monoclinic CuNaKP2O7 [P21/c] by r²SCAN+U → absolute value of the nuclear quadrupole coupling constant of sodium 1.44 MHz, highest ν_NQR(Na) 0.738 MHz, EFG V_zz (Cu) -16.8 ×10²¹ V/m², η_Q(Cu) 0.37, absolute value of the nuclear quadrupole coupling constant of copper 89.2 MHz, highest ν_NQR(Cu) 45.6 MHz
orthorhombic Rb2Ga2O7H6 [Aea2] by r²SCAN → energy offset between the first and second valence bands 0.00 eV
cubic Ga12NiEr4 [Im-3m] by r²SCAN → free-carrier plasma energy without interband screening 3.49 eV, energy of the lowest plasmon mode 14.64 eV, localised surface plasmon Q factor (−ε_1/ε_2) for 633 nm light 0.16, solar absorptance of an opaque sample 32 %, T_lum (film thickness 10 nm) 13 %, average interband contribution to Im(ε) in the 800–2500 nm range 65
Fr2ScF5 [P4/mmm] by r²SCAN → electron effective mass for density of states calculations 0.55 m_0, effective density of states in the conduction band at 300 K 1e+19 cm^-3, CB1–CB2 separation 0.36 eV, hole effective mass 6.7 m_0, density of states effective mass of holes 5.1 m_0, hole effective density of states (Nv) at 300 K 2.9e+20 cm^-3
tetragonal RuNiYSi2 [I-4m2] by r²SCAN → EFG V_zz (Y) -2.92 ×10²¹ V/m², η_Q(Y) 0.00, EFG V_zz (Ni) -1.53 ×10²¹ V/m², η_Q(Ni) 0.00, absolute value of the nuclear quadrupole coupling constant of nickel 6.00 MHz, highest ν_NQR(Ni) 3.00 MHz
monoclinic Pd2CoF9 [C2] by r²SCAN+U → Pd–F nearest-neighbor distance 1.92 Å, Co–F nearest-neighbor distance 1.97 Å
orthorhombic Li2Fr3F5 [Fmm2] by r²SCAN → energy offset between the first and second valence bands 0.00 eV
stannite Cu2CdSiTe4 [I-42m] by r²SCAN+rVV10 → calculated rate of change of the minimum vertical gap with the natural logarithm of volume -3.29 eV, bulk modulus −V(∂P/∂V) 56.8 GPa
trigonal ZrLi2As2 [P-3m1] by r²SCAN → Zr 4d contribution to N(E_F) in states per eV per Zr atom 0.16, As 4s contribution to N(E_F) in states per eV per As atom 0.001, As 4p contribution to N(E_F) in states per eV per As atom 0.046
trigonal CdHgLiF6 [P312] by r²SCAN → magnetic moment 0.1 μB/atom
hexagonal In3AuY8 [P63mc] by r²SCAN → density of states at the Fermi energy including spin-orbit interaction 0.75 per eV per atom
orthorhombic V2TiB4 [Immm] by r²SCAN → single-crystal elastic constant C44 237 GPa, single-crystal elastic constant C55 243 GPa, single-crystal elastic constant C66 288 GPa